First-principles data

| crystal | system | functional | shortest H_ads–Cu_surf bond distance [Å] | maximum change in Si–H bond length upon adsorption [Å] |
|---|---|---|---|---|
| trimethylsilane adsorbed on the bare Cu(100) surface | 0.99 intact molecules per nm² | r²SCAN+rVV10 | 1.70 | 0.048 |